DFT results

With r2SCAN ΔSCF on r2SCAN+rVV10 geometries, we obtain for an F atom (bonded to W; one of 3 alike) of intact adsorbed WF6 on amorphous HfO2 surface at a coverage of 6.7 F atoms per nm² (adsorption density 0.84 nm⁻²) (remark: its lab check passed, but had no case like this; one small patch, and a learned potential made the glass; the surface is metastable, as it has a lower form; a bond of the surface opens) a F 1s binding energy (referenced to the vacuum level of the adsorbate-free surface, calibrated to one measured line) of 690.81 eV.